compound  space group  method  average DOS within approximately ±0.2 eV of the Fermi level [states/eV per atom]
Al3Ru3W2  Amm2  HSE06 hybrid DFT  0.213